compound, case, functional, remark, shortest bond length N-Al [Å], longest bond length N-Al [Å]
(10-10) surface of AlN with one OH group bound to each outermost aluminum atom and one hydrogen atom to each outermost nitrogen atom, surface N atom (bonded to 4 Al; 2.6 Å below the surface's top heavy atom; one of 6 alike), r2SCAN+rVV10, "the surface is metastable, as it has a lower form", 1.88, 1.89